YTaW4 (F-43m), Mo substituting for Ta, 1 in 4 | PET-OMat-S (machine-learned potential) | substitutional energy 0.9 eV
MoN (molybdenum mononitride) (No. 194), point defect C_N, 1-in-16 replacement | PW91 (remark: doubtful: it includes the strain energy of another functional's geometry) | substitutional energy 0.2 eV
FeOCl-type hafnium nitride chloride, point defect Cl_N^{×}, 24-atom supercell | r2SCAN+rVV10 | theoretical width of the largest electronic gap close to E_F 1.946 eV | theoretical energy of the lowest unoccupied state relative to the highest occupied state 0.791 eV [observed: undoped HfNCl (β, R-3m): band gap 3.5 eV (indirect, approximate)]
WGe2 (I4/mmm), (001) surface, 4.1 Å film | revPBE | E_vac − E_F 4.4 eV
As2 I2 Mo1 W1, atomically thin sheet | LDA (remark: doubtful) | E_vac − E_F 3.4 eV
MoC (molybdenum monocarbide) (No. 194), (10-10) face, film thickness 7.6 Å | PBE | ⟨d_NN⟩ 2.134 Å | separation of the film's two opposite outermost atomic planes 6.178 Å | smallest interatomic separation 2.086 Å
Al2PAs (P3m1) | PBEsol | average volume per atom 22 Å^3/atom
CoPd (P-3m1) | LDA | average DOS within approximately ±0.2 eV of the Fermi level 0.801 states/eV per atom | mean Fermi velocity ⟨v_F⟩ 3.986 10⁵ m/s | degree of spin polarisation around E_F -49.08 % | maximum site-projected spin moment 1.774 μ_B [observed: CoPd (phase not stated): ordered moment 2 μB (for Co, neutron diffraction)]
Bi3Te2Se (P3m1), Cl substituting for Se (site 1 of 2), 1 in 6 | HSE06 | theoretical width of the largest electronic gap close to E_F 0.434 eV | theoretical energy of the lowest unoccupied state relative to the highest occupied state 0.000 eV
Mg1 Se2 Zn1 (No. 166) | PBEsol (remark: doubtful) | reciprocal of the direction-averaged inverse hole effective mass 0.526 m_0
YScPb (I4/mmm), (100) surface, 4.5 Å film | r2SCAN | average DOS within approximately ±0.2 eV of the Fermi level 1.491 states/eV per atom
Mg3SiGe2N6 (P31m) | PBEsol | G_H 75.18 GPa | Hill-averaged Young's modulus 192.3 GPa | highest Γ-point phonon frequency of the simulation cell 991.7 1/cm | ΔE_mix vs. P3m1 MgGeN2 and P3m1 MgSiN2 -6.105 meV/atom
SiTe2 (silicon ditelluride), point defect Vac_Te^{×} in a sheet, 36-atom supercell | vdW-DF-C09 (remark: doubtful) | average DOS within approximately ±0.4 eV of the Fermi level 0.376 states/eV per atom
CdO (F-43m), (110) surface, 10.9 Å film | PBE | ionization energy 5.7 eV
WMoS2Se2 (Pm), sheet, 1 layer | LDA | ionization energy 5.7 eV
LaYO3 (lanthanum yttrium oxide) (No. 156), (11-20) face, film thickness 7.6 Å | PBE0@PBE | theoretical min. direct gap 5.285 eV
Mn1 Pt1 S4, atomically thin sheet | PBE+U | net magnetic moment μ 0.5 Bohr magnetons per atom
C2 Pt1 Si2 Sn1 (No. 44), (010) face, film thickness 9.7 Å | PBE | ionization energy 4.8 eV
As1 Fe2 Li2 P1 (No. 99), point defect Vac_As^{×}, supercell size: 24 atoms, reference: pure elements | SevenNet-0 (machine-learned potential) | energy of formation 3.2 eV
Bi1 Li2 Nb1 O6 (No. 148), (11-20) face, film thickness 7.7 Å | HSE06@PBE | ionization energy 8.3 eV
MoCrS4 (P-6m2), neutral S vacancy (next to 3 Cr), 24-atom cell, from the pure elements | LDA (remark: doubtful: it includes the strain energy of another functional's geometry) | energy of formation 2.8 eV
Hf1 S1 Se1 (No. 156), biaxially strained by +1% in the (0001) plane | HSE06@PBE | theoretical width of the largest electronic gap close to E_F 1.507 eV | theoretical energy of the lowest unoccupied state relative to the highest occupied state 1.507 eV
As3 Co2 Ni2 P1 (No. 25) | LAK (remark: doubtful: it includes the strain energy of another functional's geometry) | ΔE_mix vs. Pmma CoNiAs2 and Pmma CoNiP2 9.911 meV/atom
ZnSnCTe (R3m), (11-20) surface, 3.8 Å film | revPBE | ionization energy 4.9 eV
Au3 Cu1, slab model of the (111) surface, ~9 Å thick, outermost Au replaced by Ni | PBEsol | degree of spin polarisation around E_F -70.45 % | maximum site-projected spin moment 0.631 μ_B
Al1 As2 Ga3 P1 Sb1 (No. 1), point defect Vac_P^{×}, supercell size: 32 atoms, reference: pure elements | PBEsol | energy of formation 3.1 eV
Lu2AlGaO6 (Cm) | PBEsol | ρ 7.731 g/cm³ | ⟨d_NN⟩ 1.970 Å | unit-cell edge length a 11.26 Å | b 3.147 Å | c 6.791 Å | β (conventional cell) 104.4 degrees
tetragonal hafnia, (100) face, film thickness 9.0 Å | HSE06@PBE | ionization energy 6.2 eV
Fe3Ga, (111) film, about 8 Å thick, with Pt for the outermost Fe | r2SCAN+rVV10 | average DOS within approximately ±0.2 eV of the Fermi level 0.487 states/eV per atom | degree of spin polarisation around E_F -34.62 % | maximum site-projected spin moment 2.888 μ_B
rock-salt hafnium mononitride (No. 225), (001) face, film thickness 9.0 Å | PBEsol | surface energy per unit area 1.8 J m-2
dhcp aluminum, biaxially strained by +2% in the (0001) plane | PBE | average DOS within approximately ±0.4 eV of the Fermi level 0.406 states/eV per atom
Co1 Ir3 (No. 221) | LDA (remark: doubtful: it includes the strain energy of another functional's geometry) | mixing enthalpy (reference states: Ir and Co, both in space group Fm-3m) 38.10 meV/atom